* magnesium orthotitanate(11-1) surface (C2/m, #12): DFT-r2SCAN γ$_{surf}$ 0.84 J/m2
* TlAgHgSe$_{3}$(001) surface (Cm, #8): r2SCAN+rVV10 γ$_{surf}$ 0.36 J/m2
* PtTl$_{2}$(110) surface (I4/mcm, #140): DFT-r2SCAN γ$_{surf}$ 0.36 J/m2
* thallium gallium telluride(110) surface (I4/mcm, #140): r2SCAN+rVV10 (remark: may be polar) γ$_{surf}$ 0.60 J/m2